According to r2SCAN, BaLa₂PtO₅ [P4/mbm] has a G of 50 GPa and a tensile modulus of 133 GPa. According to r2SCAN, LaCoTeO₆ [P6₃22] has a G of 56 GPa and a tensile modulus of 150 GPa. At the r2SCAN level, BaAl4SnTe8 [C2] shows a G of 13 GPa and a tensile modulus of 30 GPa. At the r2SCAN level, GeSi₇C₈ [P-3m1] shows a G of 193 GPa and a tensile modulus of 448 GPa. According to PBEsol, Hf₆Ti₃Ta₃WAl₈ [Cmm2] has a G of 86 GPa and a tensile modulus of 213 GPa. At the r2SCAN level, Li2Y2MgHfZr3N8 [P3m1] shows a G of 138 GPa and a tensile modulus of 331 GPa. At the r2SCAN+U level, BaNi₄O₈ [P-3m1] shows a G of 43 GPa and a tensile modulus of 112 GPa. According to r2SCAN+U, Hg2Ni3O8 [C2/m] has a G of 47 GPa and a tensile modulus of 129 GPa. At the r2SCAN level, AuAlGeSe₄ [I-4] shows a G of 20 GPa and a tensile modulus of 53 GPa. At the r2SCAN level, Y₁₄N₉S₅ [R-3m] shows a G of 94 GPa and a tensile modulus of 229 GPa. At the r2SCAN+rVV10 level, Zn2BiSb3 [P41] shows a G of 22 GPa and a tensile modulus of 56 GPa. According to r2SCAN, Ca₂AgSc₂Ge₂O₈(AsO₄) [I4₁/acd] has a G of 59 GPa and a tensile modulus of 153 GPa. At the r2SCAN level, LiSiS [P-3m1] shows a G of 32 GPa and a tensile modulus of 80 GPa. At the r2SCAN level, Ag₂HgGeSeS₃ [Cm] shows a G of 15 GPa and a tensile modulus of 42 GPa. According to r2SCAN, AgBiTi₂O₆ [R3] has a G of 30 GPa and a tensile modulus of 83 GPa. According to r2SCAN, YBi₆S₄ [R-3m] has a G of 8 GPa and a tensile modulus of 22 GPa. According to r2SCAN+U, AgCu4Ta3O12 [P-1] has a G of 84 GPa and a tensile modulus of 223 GPa. According to r2SCAN, LaGaGeO₅ [P-1] has a G of 51 GPa and a tensile modulus of 136 GPa. According to r2SCAN+rVV10, LiPtIn₂ [Fm-3m] has a G of 35 GPa and a tensile modulus of 96 GPa. According to r2SCAN+U, KDy2CuO4 [P-3m1] has a G of 41 GPa and a tensile modulus of 109 GPa. At the r2SCAN level, MgGaAlO₄ [Imma] shows a G of 113 GPa and a tensile modulus of 284 GPa. According to r2SCAN+rVV10, KCa₃GaAl₂Ge₃O₁₄ [Cm] has a G of 45 GPa and a tensile modulus of 117 GPa. At the r2SCAN level, Be₄B₆O₁₂S [P6₃mc] shows a G of 121 GPa and a tensile modulus of 298 GPa. At the r2SCAN+U level, Cu₂AsO₄ [P-1] shows a G of 33 GPa and a tensile modulus of 86 GPa. According to r2SCAN, LuScAl₂O₆ [P2₁/m] has a G of 129 GPa and a tensile modulus of 324 GPa. At the r2SCAN+rVV10 level, Cs2HgSbCl6 [Fm-3m] shows a G of 8 GPa and a tensile modulus of 22 GPa. According to r2SCAN+U, LiPdCrO4 [Imma] has a G of 64 GPa and a tensile modulus of 164 GPa. At the r2SCAN level, Re₂RuB₆ [Cmcm] shows a G of 268 GPa and a tensile modulus of 637 GPa. According to r2SCAN+rVV10, Tl₃AlSi₂Te₆ [P-31c] has a G of 12 GPa and a tensile modulus of 33 GPa. At the r2SCAN level, Pd₆PH₂ [P222₁] shows a G of 44 GPa and a tensile modulus of 121 GPa. According to r2SCAN, WSi₁₂As₆ [R-3] has a G of 39 GPa and a tensile modulus of 96 GPa. According to r2SCAN, Na₂Ba₂O [P6₃/mmc] has a G of 6 GPa and a tensile modulus of 16 GPa.